First-principles data

r2SCAN+D3(BJ) predicts that TiVMoSnS8 (P2/m) has a V/N of 19.6 Å^3/atom.